orthorhombic triiron boride in Pnma, #62 was studied in DFT (r2SCAN), where its net magnetic moment μ equals 1.79 μB per atom.

Within DFT-PBEsol, the (110) surface of Ti2MoAl in P4/mmm (9.1 Å film) is found to have a density of states within about 0.2 eV of the Fermi energy of 1.065 states/eV per atom.

Within DFT (r2SCAN), a neutral missing Ga atom (VGa) in GaNiRu2Sc4 in R-3m, #166 (pure-element reservoirs, 32-atom supercell) is found to have a formation energy E_f of 1.70 eV.

Pd5BiSe2 in I4/mmm was studied in rVV10 (remark: without LO-TO splitting), where its top zone-centre optical mode equals 195 cm^-1.

As substituting for S (next to 3 Re) in Re3SnS4Te4 in R3m (1 in 16) was studied in DFT (r2SCAN), where its unit cell dimension a equals 7.085 angstrom, its c equals 20.74 angstrom, its mean dopant–neighbour distance over the 3 closest atoms equals 2.487 angstrom and its volumetric strain based on volume per atom equals 0.175 %.

Within HSEsol, Bi2SSe2(100) in Pnma, #62 (11.5 Å thick film) is found to have a calculated Eg (direct) of 1.676 eV.

Within hybrid DFT (HSE06), Ga substituting for Al in VAl12 in Im-3 (1 in 24) is found to have a density of states within about 0.4 eV of the Fermi energy of 0.412 states/eV per atom.

A neutral O interstitial defect (O_i) in Al7CuPt4 in R3m, #160 (supercell size: 48 atoms) was studied in DFT (r2SCAN), where its density of states within about 0.4 eV of the Fermi energy equals 0.363 states/eV per atom.

Within hybrid DFT (HSE06), CuY2Se in P21/m, #11 is found to have a density of states within about 0.4 eV of the Fermi energy of 0.480 states/eV per atom.

KCs2I3 in P-3m1, #164 was studied in DFT (r2SCAN), where its cell volume per atom equals 53.9 A^3/atom.

Cl incorporated on the O sublattice (ClO) (2-fold site) in ZnP2O4H4 in Pmma, #51 (1 of 16 replaced) was studied in r2SCAN+D3(BJ), where its net spin magnetic moment per cell equals 1 μ_B and its largest atomic spin magnetic moment equals 0.128 μ_B.

Ag substituting for Ca in CaSnO3 in R-3 (1 in 8) was studied in optB88-vdW (remark: doubtful: it includes the strain energy of another functional's geometry), where its energy of substitution equals 7.40 eV.

Within DFT (r2SCAN), GaCuAu4(010) in Cmmm, #65 (10.9 Å thick film) is found to have a mean nearest-neighbour distance of 2.677 angstrom, a height difference between the highest and lowest nuclei in the film of 8.814 angstrom and a shortest interatomic distance of 2.661 angstrom.

Within BLYP, Pt incorporated on the Rh sublattice (PtRh) in RhCuSiS4 in Imma, #74 (1 of 4 replaced) (remark: doubtful: it includes the strain energy of another functional's geometry) is found to have an energy of substitution of 1.29 eV.

Within DFT-PBEsol, neutral Y on the Ga site (YGa) in Sn2Ga3NiY3 in P31m, #157 (pure-element reservoirs, 27-atom supercell) is found to have a formation energy E_f of 0.61 eV.

Within DFT-PBEsol, the (100) surface of TbAg2Si2 in I4/mmm (4.1 Å film) is found to have a net magnetic moment μ of 1.18 μB per atom.

Within DFT-PBEsol, Cd2NaKSb2(11-20) in P-3m1, #164 (7.2 Å thick film) is found to have a calculated energy band gap of 0.00 eV.

Within r2SCAN+rVV10, Se substituting for O in ilmenite-type LiNbO3 in R-3 (1 in 24) (remark: doubtful: the cell isn't fully relaxed) is found to have an energy of substitution of 4.60 eV.

Within DFT (r2SCAN), neutral Ag on the Al site (AgAl) (next to 7 Ag and 1 Al) in Al3Ag7Ca2 in P2/m, #10 (pure-element reservoirs, 24-atom supercell) is found to have a formation energy E_f of 0.45 eV.

Within DFT-PBEsol, VCoBa2O6 in Fm-3m, #225 (remark: doubtful: the run may have ended in a false, metastable or unconverged electronic or spin state) is found to have a mass density of 6.688 g/cm³, a mean nearest-neighbour distance of 2.084 angstrom, a unit cell dimension a of 7.815 angstrom and a Ba–neighbour distance averaged over the 12 closest atoms of 2.763 angstrom.

Within LAK, Al3RhCu in P3m1, #156 is found to have a density of states within about 0.4 eV of the Fermi energy of 0.220 states/eV per atom.

Within hybrid DFT (HSE06), Au incorporated on the Pt sublattice (AuPt) (9-fold site) in NiPt2HfSi4 in Pm, #6 (1 of 8 replaced) is found to have an energy of substitution of 1.81 eV.

Within DFT-PBEsol, Sn incorporated on the Pb sublattice (SnPb) in a sheet of Pb2CaO2Cl2 (1 of 10 replaced) (remark: doubtful) is found to have an ionization potential (IP) of 5.84 eV.

Within DFT (LDA), CuPt-ordered GaInSb2(11-20) (6.7 Å thick film) is found to have a CBM depth below vacuum of 4.69 eV.